Calculated properties

| compound | symmetry | system | method | result |
|---|---|---|---|---|
| Rb2ScAlGe2 | P-4m2 | - | r2SCAN meta-GGA | density 3.68 g cm⁻³; formation energy ΔEcp relative to the most competing phases -3 meV per atom; atomization energy per atom 3.24 eV per atom |
| UCu2Sn2 | P4/nmm | - | r2SCAN meta-GGA | density 9.71 g cm⁻³; formation energy ΔEcp relative to the most competing phases 25 meV per atom; atomization energy per atom 4.12 eV per atom; electronic density of states at the Fermi level N(EF) 0.55 per eV per atom |
| Th2As3Se | P4/nmm | - | r2SCAN meta-GGA | density 8.73 g cm⁻³; atomization energy per atom 5.28 eV per atom; electronic density of states at the Fermi level N(EF) 0.314 per eV per atom |
| Pt2HgIn | P4/mmm | - | DFT (PBE) | density 16.15 g cm⁻³; atomization energy per atom 3.57 eV per atom; electronic density of states at the Fermi level N(EF) 0.30 per eV per atom |
| Zn3S2Cl2 | Pm | - | r2SCAN meta-GGA | density 3.53 g cm⁻³; atomization energy per atom 2.95 eV per atom |
| RaAuSb | P63/mmc | - | r2SCAN+rVV10 | density 9.28 g cm⁻³; formation energy ΔEcp relative to the most competing phases -121 meV per atom; atomization energy per atom 3.73 eV per atom; electronic density of states at the Fermi level N(EF) 0.03 per eV per atom |
| CsLiZr2S4 | R-3m | - | DFT (PBE) | density 4.36 g cm⁻³; formation energy ΔEcp relative to the most competing phases 73 meV per atom; atomization energy per atom 4.87 eV per atom; electronic density of states at the Fermi level N(EF) 0.40 per eV per atom |
| HfCo2SiC | Cmcm | - | r2SCAN meta-GGA | density 9.45 g cm⁻³; atomization energy per atom 6.12 eV per atom; electronic density of states at the Fermi level N(EF) 0.322 per eV per atom |
| TiTeS | P3m1 | - | rev-vdW-DF2 | density 4.90 g cm⁻³; formation energy ΔEcp relative to the most competing phases 40 meV per atom; electronic density of states at the Fermi level N(EF) 0.46 per eV per atom |
| η-Hf3N2 | R-3m | - | r2SCAN meta-GGA | density 13.50 g cm⁻³; atomization energy per atom 7.34 eV per atom; electronic density of states at the Fermi level N(EF) 0.25 per eV per atom |
| NbOsP | Pnma | - | r2SCAN meta-GGA | density 12.17 g cm⁻³; formation energy ΔEcp relative to the most competing phases 24 meV per atom; atomization energy per atom 6.66 eV per atom; electronic density of states at the Fermi level N(EF) 0.26 per eV per atom |
| Li2BaTh3Ge4 | R-3m | - | r2SCAN meta-GGA | density 7.19 g cm⁻³; formation energy ΔEcp relative to the most competing phases 4 meV per atom; atomization energy per atom 4.58 eV per atom; electronic density of states at the Fermi level N(EF) 0.23 per eV per atom |
| BaCuSi | P63/mmc | - | DFT (PBE) | density 5.00 g cm⁻³; formation energy ΔEcp relative to the most competing phases 38 meV per atom; atomization energy per atom 3.60 eV per atom; electronic density of states at the Fermi level N(EF) 0.73 per eV per atom |
| half-Heusler MgCuSb | F-43m | - | r2SCAN meta-GGA | density 5.88 g cm⁻³; formation energy ΔEcp relative to the most competing phases -50 meV per atom; atomization energy per atom 3.05 eV per atom; electronic density of states at the Fermi level N(EF) 0.11 per eV per atom |
| TlLaI | R-3m | - | r2SCAN meta-GGA | density 6.73 g cm⁻³; formation energy ΔEcp relative to the most competing phases -29 meV per atom; atomization energy per atom 3.55 eV per atom |
| Rb3Cu3Se2S | Cmcm | NSP calculation | r2SCAN+rVV10 | density 3.81 g cm⁻³; atomization energy per atom 3.41 eV per atom |